Calculations on double perovskite Sr₂NiWO₆ in I4/m with mBJ yield an effective mass of electrons of 2.12 m_0.
With DFT-LDA, we obtain for RhCo2Ni in Pmm2 (+1.5% biaxial strain in the (001) plane, other dimensions held) a mean density of states in a window of roughly ±0.2 eV centred on EF of 1.136 states/eV per atom, a Fermi-surface average of vF of 2.648 10⁵ m/s, a spin polarisation near the Fermi level of -32.94 % and a largest on-site spin moment of 1.664 μ_B.
With SevenNet-0 (machine-learned potential), we obtain for CdGa₂O₄ in R3m a formation energy from the elements of -1.64 eV atom⁻¹. Experimentally, CdGa2O4 (Fd-3m) has a formation enthalpy of -324.1 kcal/mol, or -2.008 eV/atom (298 K).
With TASK, we obtain for SnZnSSe in P3m1 ((0001) plane strained biaxially by +1%) a hole effective mass mh* harmonically averaged over directions of 0.512 m_0.